Formula & Space group & Case & Functional & Result \\
\hline
strontium lanthanum hafnium oxide SrLa2HfO6 & R3, rhombohedral & - & PBEsol & lattice constant a 5.981 Å; length of lattice vector c 15.10 Å; theoretical density 6.816 g/cc; mean nearest-neighbour distance 2.184 Å \\
beryllium mercury magnesium telluride BeHgMg2Te4 & R3m, rhombohedral & - & MACE-MPA-0 (machine-learned potential) & formation energy per atom -0.52 eV per atom \\
barium lutetium zinc selenide BaLu2ZnSe5 & I4/mcm, tetragonal & - & HSE06 & theoretical density 7.088 g/cc; mean nearest-neighbour distance 2.683 Å; lattice constant a 7.945 Å; length of lattice vector c 14.07 Å; ⟨dNN⟩ (Lu site, 8-fold coordination) 2.968 Å \\
K2CdFCl3 & Immm, orthorhombic & - & HSE06 & bulk modulus B0 27 GPa \\
scandium gallium aluminum nitride ScGaAl2N4 & Pmm2, orthorhombic & +4.5% biaxial strain in the (001) plane, other dimensions held & r2SCAN & mean nearest-neighbour distance 1.992 Å; shortest bond length from Al to its first coordination sphere 1.968 Å; first-shell Al bond distance (max.) 1.978 Å \\
hafnium titanium silicide HfTiSi & P-62m, hexagonal & - & PBEsol & electron-phonon resistivity at 300 K 26.6 μΩ cm \\
CdZn3Hg2S5Se & Cm, monoclinic & +3.6% biaxial strain in the (001) plane & r²SCANh+SOC & volume per atom 23.8 Å³/atom \\
lithium strontium titanium oxide Li2SrTiO4 & I-42m, tetragonal & - & MACE-MPA-0 (machine-learned potential) & bulk modulus B0 77 GPa \\